When K2Fe4O7 (potassium iron oxide) [P-31m, No. 162] is calculated with r²SCAN linear response, the magnon bandwidth by linear response is 171 meV, the Curie-Weiss temperature by linear response is -1220 K and the magnon speed by linear response is 39.5 km/s. We ran r²SCAN linear response on MnZn2As2 [P-4m2] and found that its magnon bandwidth by linear response is 47 meV, its Curie-Weiss temperature by linear response is -495 K and its magnon speed by linear response is 20.8 km/s. We ran r²SCAN linear response on Ni2MnSe3 (nickel manganese selenide) [P63/mmc, No. 194] and found that its magnon bandwidth by linear response is 305 meV, its Curie-Weiss temperature by linear response is -408 K and its magnon speed by linear response is 38.2 km/s. When La2NiO4 (phase not stated) is measured, the Curie-Weiss temperature is -500 K (approximate, from high-temperature Curie-Weiss region above 200 K). When HTT La2NiO4 is calculated with r²SCAN linear response, the magnon bandwidth by linear response is 183 meV, the Curie-Weiss temperature by linear response is -553 K, the magnon speed by linear response is 75.9 km/s and the mean-field Néel temperature by linear response is 610 K. When K2CuPtO4 (potassium copper platinum oxide) [Cmmm, No. 65] is calculated with r²SCAN linear response, the magnon bandwidth by linear response is 344 meV, the Curie-Weiss temperature by linear response is -267 K, the magnon speed by linear response is 151.9 km/s and the mean-field Néel temperature by linear response is 399 K. When K5Co2Fe3O10 (potassium cobalt iron oxide) [I-42d, No. 122] is calculated with r²SCAN linear response, the magnon bandwidth by linear response is 193 meV, the Curie-Weiss temperature by linear response is -1234 K and the magnon speed by linear response is 50.5 km/s. We ran r²SCAN linear response on KRuF6 [R-3m] and found that its magnon bandwidth by linear response is 2 meV, its Curie-Weiss temperature by linear response is -10 K and its magnon speed by linear response is 0.8 km/s. We ran r²SCAN linear response on CuSc2O4 (copper scandium oxide) [I4/mmm, No. 139] and found that its magnon bandwidth by linear response is 556 meV, its Curie-Weiss temperature by linear response is -160 K, its magnon speed by linear response is 177.1 km/s and its mean-field Néel temperature by linear response is 485 K. When PdO (palladium oxide) [Fm-3m, No. 225] is calculated with r²SCAN linear response, the magnon bandwidth by linear response is 435 meV, the Curie-Weiss temperature by linear response is -802 K and the magnon speed by linear response is 168.4 km/s. We ran r²SCAN linear response on K2NiPdF6 (potassium nickel palladium fluoride) [P4/mmm, No. 123] and found that its magnon bandwidth by linear response is 358 meV, its Curie-Weiss temperature by linear response is -658 K and its magnon speed by linear response is 73.0 km/s. We ran r²SCAN+U linear response on Y3Fe5O12 garnet (transition: Curie) (remark: probably too high) and found that its magnon bandwidth by linear response is 104 meV. We ran r²SCAN linear response on Cs4Li2RuP4 [P-42m] and found that its magnon bandwidth by linear response is 61 meV, its Curie-Weiss temperature by linear response is -185 K and its magnon speed by linear response is 41.2 km/s. As measured, CoVO3 (P-1) has a Curie-Weiss temperature of -22 K (ilmenite type, triclinic, corrected for atomic diamagnetism, Curie-Weiss fit). We ran r²SCAN linear response on CoVO3 (cobalt vanadium oxide) [P-1, No. 2] and found that its magnon bandwidth by linear response is 160 meV, its Curie-Weiss temperature by linear response is 19 K, its magnon speed by linear response is 12.0 km/s and its mean-field Néel temperature by linear response is 272 K. When CoZnH3 (cobalt zinc hydride) [Pm-3m, No. 221] is calculated with r²SCAN linear response, the magnon bandwidth by linear response is 763 meV, the Curie-Weiss temperature by linear response is -1339 K and the magnon speed by linear response is 211.6 km/s. When LiFeSe2 (lithium iron selenide) [I-42d, No. 122] is calculated with r²SCAN linear response, the magnon bandwidth by linear response is 162 meV, the Curie-Weiss temperature by linear response is -1194 K and the magnon speed by linear response is 65.9 km/s. We ran r²SCAN linear response on MgVHO2 [P4/mmm, No. 123] and found that its magnon bandwidth by linear response is 277 meV, its Curie-Weiss temperature by linear response is -806 K and its magnon speed by linear response is 104.9 km/s. We ran r²SCAN linear response on CuMnGaS3 (copper manganese gallium sulfide) [Cm, No. 8] and found that its magnon bandwidth by linear response is 25 meV, its Curie-Weiss temperature by linear response is -253 K and its magnon speed by linear response is 14.4 km/s. We ran r²SCAN linear response on Li2Mg2Mn3As4 [I-42m] (transition: Néel) and found that its magnon bandwidth by linear response is 164 meV. When T-La2CuO4 [I4/mmm] is calculated with r²SCAN linear response, the magnon bandwidth by linear response is 520 meV, the Curie-Weiss temperature by linear response is -219 K, the magnon speed by linear response is 170.7 km/s and the mean-field Néel temperature by linear response is 475 K. When LaMoO3 (lanthanum molybdenum oxide) [R-3c, No. 167] is calculated with r²SCAN linear response, the magnon bandwidth by linear response is 169 meV, the Curie-Weiss temperature by linear response is -755 K and the magnon speed by linear response is 60.2 km/s. When NiMnS2 (nickel manganese sulfide) [R-3m, No. 166] (transition: Curie) is calculated with r²SCAN linear response, the magnon bandwidth by linear response is 197 meV and the spin-wave stiffness by linear response is 759 meV Å². When LaBi3Fe4O12 (lanthanum bismuth iron oxide) [R3c, No. 161] is calculated with r²SCAN linear response, the magnon bandwidth by linear response is 106 meV, the Curie-Weiss temperature by linear response is -886 K and the magnon speed by linear response is 36.8 km/s. When K2MnCl5 (potassium manganese chloride) [P4/mmm, No. 123] is calculated with r²SCAN linear response, the magnon bandwidth by linear response is 36 meV, the Curie-Weiss temperature by linear response is -246 K and the magnon speed by linear response is 26.3 km/s. We ran r²SCAN linear response on Fe2SnS4 (iron tin sulfide) [I4, No. 79] and found that its magnon bandwidth by linear response is 229 meV, its Curie-Weiss temperature by linear response is -2100 K, its magnon speed by linear response is 103.6 km/s and its mean-field Néel temperature by linear response is 1872 K.